Simulation summary

crystal & case & functional & remark & result \\
\hline
initially bare InP(110), after adsorbing 2.7 Cl per nm² & reaction HCl(g) → Cl(surface) + 1/2 H2(g), 1.47 nm² cell & r2SCAN+rVV10 & this method missed its lab check on metals; a rebuilt layer, which a real surface needn't reach & average reaction energy from zero to this coverage -1.10 eV \\
β-Si$_3$N$_4$(10-10) with 4.5 NH$_2$/nm² and 4.5 NH/nm² & band of the N-H stretch of NH bonded to two Si (2 modes per cell) at the reacting site after the step N-H* + HfCl4 → N-HfCl3* + HCl, cell covering 1.3 square nanometres & r2SCAN+rVV10 & the product may have lower forms & avg. bond length (stretching bonds) 1.010 Å; Cartesian force constant of the bonded pair projected onto the bond axis 42.5 eV/Å² \\